First-principles data

| compound | system | theory | remark | ⁶⁷Zn isotropic hyperfine interaction A_iso [MHz] | Zn-67 anisotropic HFCC A_dip (A∥ = A_iso + 2A_dip) [MHz] |
|---|---|---|---|---|---|
| ZnO | point defect Pd_{Zn}, charge 0, spin 1, about Cs symmetry, nucleus: Zn with 4 O at 1.97 to 1.98 Å, 3.2 Å from the atom with the most spin | r2SCAN on HSE06 geometries | the isotropic part lacks core polarization | -2.54 | -0.24 |
| α-Al2O3 | Zn_{Al}–H_{i} center, charge -1, spin 1/2, about C3 symmetry, nucleus: Zn with 1 H at 1.77 Å and 6 O at 1.99 to 2.15 Å, part of the defect, 1.77 Å from the atom with the most spin | HSE | this charge is never the stable one; the isotropic part lacks core polarization | -10.5 | 6.45 |